{"compound": "PdGdKO3", "space_group": "No. 12", "method": "r2SCAN+rVV10", "shear modulus [GPa]": 51, "Young's modulus [GPa]": 128}
{"compound": "cubic OsCrSr2O6", "method": "r2SCAN", "shear modulus [GPa]": 105, "Young's modulus [GPa]": 265}
{"compound": "AuKTe4", "space_group": "No. 13", "method": "r2SCAN+rVV10", "shear modulus [GPa]": 5, "Young's modulus [GPa]": 14}
{"compound": "MoH2", "space_group": "No. 186", "method": "r2SCAN", "shear modulus [GPa]": 108, "Young's modulus [GPa]": 275}
{"compound": "Ir2Os2Ni", "space_group": "No. 139", "method": "r2SCAN", "shear modulus [GPa]": 205, "Young's modulus [GPa]": 512}
{"compound": "HfGdF7", "space_group": "No. 4", "method": "r2SCAN", "shear modulus [GPa]": 31, "Young's modulus [GPa]": 77}
{"compound": "Au2CaGe2", "space_group": "No. 139", "method": "r2SCAN", "shear modulus [GPa]": 21, "Young's modulus [GPa]": 59}
{"compound": "TiPO4F", "space_group": "No. 15", "method": "r2SCAN+rVV10", "shear modulus [GPa]": 59, "Young's modulus [GPa]": 141}
{"compound": "PdMg", "space_group": "No. 123", "system": "ISPIN = 1", "method": "r2SCAN", "shear modulus [GPa]": 38, "Young's modulus [GPa]": 102}
{"compound": "W2CrB6", "space_group": "Cmcm", "system": "no spin", "method": "PBE", "shear modulus [GPa]": 240, "Young's modulus [GPa]": 566}
{"compound": "body-centered tetragonal Pa", "system": "ISPIN = 1", "method": "r2SCAN", "shear modulus [GPa]": 47, "Young's modulus [GPa]": 121}
{"compound": "YCaNaF6", "space_group": "No. 143", "method": "r2SCAN", "shear modulus [GPa]": 48.8, "Young's modulus [GPa]": 124}
{"compound": "zinc-blende CoO", "space_group": "No. 216", "method": "r2SCAN+rVV10", "shear modulus [GPa]": 35, "Young's modulus [GPa]": 98, "observed": "CoO (cubic, Fm-3m): shear modulus 70 GPa (293 K, polycrystal average from single-crystal data), Young's modulus 186 GPa (polycrystal, 293 K)"}
{"compound": "Co3TeO6", "space_group": "No. 146", "method": "r2SCAN+U", "shear modulus [GPa]": 63, "Young's modulus [GPa]": 169}
{"compound": "Bi2ZnEu", "space_group": "No. 139", "method": "r2SCAN+rVV10", "shear modulus [GPa]": 21, "Young's modulus [GPa]": 55}
{"compound": "NaF2", "space_group": "No. 12", "method": "r2SCAN+rVV10", "shear modulus [GPa]": 17.8, "Young's modulus [GPa]": 46.4}